Q: What does r2SCAN meta-GGA give for a Ga atom (bonded to 4 O; 3.20 Å from the defect) at an O vacancy holding one H (charge +1; as H on metal; the missing O was bonded to 1 Ga and 3 Zn; nearest metals Ga at 1.8 Å, Zn at 1.9 Å, Zn at 2.9 Å, Zn at 3.1 Å and Ga at 3.3 Å) in non-crystalline InGaZnO4 formed by cooling at 3 kelvin per picosecond (remark: such values missed their lab check; a learned potential made the glass; includes a lasting rearrangement of the glass)?
A: The quadrupole interaction constant C_Q of the ⁷¹Ga nucleus is 30.2 MHz and the asymmetry ηQ of the quadrupole coupling tensor is 0.60.